With DFT-r2SCAN, we obtain for an As vacancy near the interface of Al₂O₃ on cation-terminated In₀.₅Ga₀.₅As(001) (7.9 Å into the In0.5Ga0.5As from interface 1, the upper cation-terminated (001) face of In0.5Ga0.5As against Al2O3, at a site bonded to 2 Ga + 2 In, Fermi level at the VBM of In0.5Ga0.5As, against grey As) (remark: one site in one model; not converged with the cell's size; not checked against measurements) a defect formation energy in charge state -1 of 3.34 eV.
With r2SCAN+rVV10//rev-vdW-DF2, we obtain for Ir(CH2CH)(acac) adsorbed on Ir(100) (acac: acetylacetonate) (remark: the same calculation in rev-vdW-DF2 missed its lab check) a formation energy w.r.t. Ir(s) + CH₄(g) + H₂O(g) + H₂(g) of 5.85 eV.
With HISS, we obtain for a C vacancy near the interface of SiO2 on the polar faces of 4H-SiC (model 3) (5.8 Å into the 4H-SiC from interface 2, the C face, (000-1), of 4H-SiC against SiO2, at a site bonded to 4 Si, Fermi level at the VBM of 4H-SiC, against graphite) (remark: one site in one model; not checked against measurements) a defect formation energy in charge state +2 of 1.45 eV, a defect formation energy in charge state +1 of 3.24 eV, a defect formation energy in charge state 0 of 5.15 eV, a defect formation energy in charge state -1 of 8.41 eV and a defect formation energy in charge state -2 of 11.58 eV.
Calculations on CH₂ adsorbed on Si-terminated PtSi(011) (axes b < a < c) with 15.8 Si per nm² adsorbed beforehand (1.58 nm² cell) with optB88-vdW//rev-vdW-DF2 (remark: the same calculation in rev-vdW-DF2 missed its lab check on clean surfaces; the search may have missed a lower arrangement of the layer) yield a formation energy referenced to gas-phase CH₄ and H₂ of 0.31 eV.
With RPBE//rev-vdW-DF2, we obtain for COOH adsorbed on Mo(321) precovered with 1.2 C6H6 per nm² (1.67 nm² cell) (remark: the same calculation in rev-vdW-DF2 missed its lab check on clean surfaces) a formation energy taking H₂O(g), CH₄(g) and H₂(g) as reference states of 1.30 eV.
With r2SCAN+rVV10//rev-vdW-DF2, we obtain for Ni(cyclo[CCHCHCHCH])(CH2CHCH2) adsorbed on Al-terminated Ni2Al3(10-11) (remark: the same calculation in rev-vdW-DF2 missed its lab check; an adsorbate's ring lies on the surface, and has nearly left its metal) a formation energy referenced to solid Ni and gas-phase CH₄ and H₂ of 7.50 eV.